Simulation summary

Task: estimate the r2SCAN result for the neutral V(Tc) defect in TcCaF6 [Fm-3m] (32-atom cell, from the pure elements).
Answer: defect formation energy 12.70 eV

Q: What does AM05 give for the neutral Mo(Ta) defect in RhMoNbTa [F-43m] (32-atom cell, from the pure elements) (remark: doubtful: it includes the strain energy of another functional's geometry)?
A: The defect formation energy is 0.98 eV.

Q: What does HSE06 give for the neutral V(Ga) defect (4-fold site) in Ga3Pt4Sr2As [C222] (30-atom cell, from the pure elements) (remark: doubtful: it includes the strain energy of another functional's geometry)?
A: The defect formation energy is 0.78 eV.

Task: estimate the r2SCAN result for the neutral Au(i) defect in ordered AuIn0.5Al1.5 [P-4m2] (24-atom cell, from the pure elements).
Answer: defect formation energy 0.98 eV

Task: estimate the r2SCAN+D3(BJ)-ATM result for the neutral Pt(i) defect in Ag3Pt3Te8 [R-3m] (28-atom cell, from the pure elements).
Answer: defect formation energy -0.29 eV

Task: estimate the optPBE-vdW result for the neutral V(Sc) defect in Pt2Sc2Mg [P4/mbm] (30-atom cell, from the pure elements) (remark: doubtful: it includes the strain energy of another functional's geometry).
Answer: defect formation energy 2.86 eV

Q: What does PBEsol give for the neutral Sn(Ge) defect (site 1 of 2) in ordered Y4Ge2.5Sn0.5 [I-4] (28-atom cell, from the pure elements)?
A: The defect formation energy is 0.40 eV.

Q: What does WC give for the neutral N(i) defect in MoW2N3 [P-6m2] (24-atom cell, from the pure elements) (remark: doubtful: it includes the strain energy of another functional's geometry)?
A: The defect formation energy is 2.85 eV.

Task: estimate the SevenNet-l3i5+D3(BJ) (machine-learned potential) result for the neutral V(O) defect (site 1 of 4) in O2I [P21/c] (24-atom cell, O-rich).
Answer: defect formation energy 1.40 eV

Task: estimate the PET-OMAD-S (machine-learned potential) result for a neutral H interstitial in Cd3Zn3S2Se4 [Pm] (24-atom cell, from the pure elements).
Answer: defect formation energy 1.32 eV

Task: estimate the HSE06 result for the neutral V(Nb) defect (14-fold site) in InNb3 [P4/mmm] (32-atom cell, Nb-rich) (remark: doubtful: it includes the strain energy of another functional's geometry).
Answer: defect formation energy 3.26 eV

Q: What does r2SCAN+rVV10 give for the neutral V(Mg) defect (site 2 of 3) in HgCd2Mg3S6 [Cm] (36-atom cell, from the pure elements)?
A: The defect formation energy is 6.32 eV.

Task: estimate the PBEsol result for a neutral Ar interstitial in Zr2Mo3Si4 [P21/c] (36-atom cell, from the pure elements).
Answer: defect formation energy 9.70 eV

Task: estimate the r2SCAN+rVV10 result for the neutral V(Zn) defect (site 1 of 2) in ordered Cd0.25Zn0.75Se [Pmm2] (32-atom cell, from the pure elements).
Answer: defect formation energy 3.67 eV

Task: estimate the PET-OMAD-S (machine-learned potential) result for a neutral P vacancy (site 1 of 2) in In5N3P2 [R3m] (30-atom cell, from the pure elements).
Answer: defect formation energy 0.20 eV

Q: What does LDA give for the neutral In(Ga) defect (site 3 of 3) in GaInAsSb [Pmm2] (24-atom cell, from the pure elements) (remark: doubtful: it includes the strain energy of another functional's geometry)?
A: The defect formation energy is -0.01 eV.

Task: estimate the SOGGA11 result for a neutral S vacancy (site 2 of 5) in HfSn3S5Se3 [Pm] (36-atom cell, from the pure elements) (remark: doubtful: it includes the strain energy of another functional's geometry).
Answer: defect formation energy 2.26 eV

Task: estimate the PET-OMat-S (machine-learned potential) result for the neutral V(S) defect in AlInCu2SSe3 [P1] (40-atom cell, from the pure elements).
Answer: defect formation energy 2.66 eV

Task: estimate the rVV10 result for the neutral Te(Se) defect (site 1 of 3) in Pt3SSe3Te2 [Cm] (27-atom cell, from the pure elements).
Answer: defect formation energy 0.29 eV

Task: estimate the PBEsol result for the neutral V(Ba) defect in PdCa3Ba [Pm-3m] (40-atom cell, from the pure elements).
Answer: defect formation energy 0.99 eV

Q: What does r2SCAN+rVV10 give for the neutral O(i) defect in Zn2Ni6Ge [P-62m] (27-atom cell, from the pure elements) (remark: doubtful: it includes the strain energy of another functional's geometry)?
A: The defect formation energy is 0.09 eV.

Q: What does r2SCAN+D3(BJ) give for the neutral V(As) defect (site 3 of 5) in Al7InP3As5 [Cm] (48-atom cell, from the pure elements) (remark: doubtful: it includes the strain energy of another functional's geometry)?
A: The defect formation energy is 4.78 eV.

Task: estimate the HSE06 result for the neutral V(Rh) defect (site 2 of 2) in Rh6NbHf [P4/mmm] (32-atom cell, from the pure elements) (remark: doubtful: it includes the strain energy of another functional's geometry).
Answer: defect formation energy 3.26 eV

Q: What does HSE06 give for the neutral Se(S) defect (next to 2 Mo and 1 W) in Mo3WS2Se6 [Pm] (24-atom cell, from the pure elements) (remark: doubtful: it includes the strain energy of another functional's geometry)?
A: The defect formation energy is 0.29 eV.

Task: estimate the HSE06+D3(BJ) result for the neutral V(Sb) defect (site 3 of 4) in Bi2Sb4S2Te7 [P3m1] (45-atom cell, from the pure elements) (remark: doubtful: it includes the strain energy of another functional's geometry).
Answer: defect formation energy 1.78 eV

Task: estimate the PBEsol result for the neutral B(i) defect in ZnV8 [I4/mmm] (27-atom cell, Zn-rich).
Answer: defect formation energy 1.07 eV

Q: What does PBEsol give for a neutral Cu vacancy (next to 8 Cu and 6 Zn) in Cu4Zn3 [I4/mmm] (35-atom cell, Zn-rich)?
A: The defect formation energy is 0.43 eV.

Q: What does PBEsol give for a neutral Li vacancy in LiVO2 [I41/amd] (32-atom cell, from the pure elements)?
A: The defect formation energy is 1.92 eV.

Q: What does r2SCAN+D3(BJ) give for the neutral V(N) defect in Ga5N2As3 [C2] (30-atom cell, from the pure elements)?
A: The defect formation energy is 2.43 eV.

Task: estimate the OFR2 result for a neutral Cu vacancy in ScNi4Cu [F-43m] (24-atom cell, from the pure elements).
Answer: defect formation energy 1.40 eV

Task: estimate the TM result for the neutral V(Ni) defect (site 3 of 3) in Al4Ni5Zr [P4/mmm] (40-atom cell, from the pure elements) (remark: doubtful: it includes the strain energy of another functional's geometry).
Answer: defect formation energy 1.52 eV

Task: estimate the r2SCAN+SOC result for a neutral Rh vacancy (12-fold site) in ZrRh5P [P4/mmm] (28-atom cell, from the pure elements).
Answer: defect formation energy 2.16 eV